Computed values

DFT (PBEsol) run on Cu3Sn, (0001) film, about 8 Å thick finished: density of electronic states g(E) within roughly 0.2 eV on either side of the Fermi level = 0.283 states/eV per atom